First-principles data

Q: What does PBEsol give for the (001) surface of MnIr2Ni6 (P-1) (16.2 Å film) (remark: not the ground state)?
A: The surface energy is 2.8 J/m².

Q: What does OFR2 give for a neutral Au vacancy (site 1 of 3) in Sr2Au4AgSn3 (P-4m2) (30-atom cell, from the pure elements) (remark: doubtful: it includes the strain energy of another functional's geometry)?
A: The E_f is 0.8 eV.